We ran r²SCAN on Se-site Cl in orthorhombic Rb2Pt3Se4 in Fmmm (x_Cl = 6.25%) and found that its computed maximum bandgap in the neighbourhood of the Fermi energy is 0.696 eV and its computed occupied-unoccupied gap is 0.000 eV.
When a neutral N-site vacancy (site 1 of 4) in orthorhombic ScInAl2N4 in Pmm2 (32-atom supercell, referenced to the pure elements) is calculated with PET-OMAD-S (machine-learned potential), the defect formation energy is 2.60 eV.
We ran LDA on a (10-10) film of CrGe (about 12 Å thick) and found that its electron work function is 4.42 eV.
When the neutral Se self-interstitial in monoclinic lithium hydroselenide (LiHSe) in Cc (72-atom simulation cell) is calculated with r²SCAN+rVV10, the computed maximum bandgap in the neighbourhood of the Fermi energy is 2.800 eV and the computed occupied-unoccupied gap is 2.800 eV.